1. Ac2Ge2Te (space group R-3m), (01-18) face: r2SCAN+D4 E_vac − E_F 3.28 eV
2. ScHf2N3 (space group P-3m1), (10-11) face: r2SCAN+rVV10 E_vac − E_F 2.82 eV
3. MnCuGa (space group P63/mmc), (10-13) face: r²SCAN E_vac − E_F 4.18 eV
4. Sc2Mn3Al (space group C2), (201) face: r²SCAN E_vac − E_F 3.44 eV
5. HfGe2 (space group Cmcm), (021) surface: r²SCAN E_vac − E_F 4.65 eV
6. Ca3Au (space group Pnma), (021) surface: r2SCAN+rVV10 E_vac − E_F 2.92 eV
7. RuBe4 (space group Cmcm), (010) face: GGA-PBEsol E_vac − E_F 4.45 eV
8. La3As2O (space group Pnma), (100) face: r2SCAN+rVV10 E_vac − E_F 3.18 eV
9. Ni2Pd3 (space group C2/c), (001) face: r²SCAN E_vac − E_F 4.85 eV
10. Hf2Ta2Rh (space group I4/mmm), (105) surface: r²SCAN E_vac − E_F 4.49 eV
11. Sc2Hf3Ge4 (space group P21/c), (11-3) face: r²SCAN E_vac − E_F 3.76 eV
12. Ti2V3C5 (space group C2/m), (31-2) face: r²SCAN E_vac − E_F 4.05 eV
13. Zr3In (space group P4/mmm), (211) surface: r2SCAN+rVV10 E_vac − E_F 3.70 eV
14. L12 NbAl3, (111) face: r2SCAN+rVV10 E_vac − E_F 4.54 eV; vs experiment: NbAl3 (I4/mmm): work function = 3.42 eV
15. YPd2Ge (space group Pnma), (211) face: r²SCAN E_vac − E_F 4.03 eV
16. Ni3PtSi4 (space group P21/m), (012) face, spin-paired calculation: r²SCAN E_vac − E_F 4.85 eV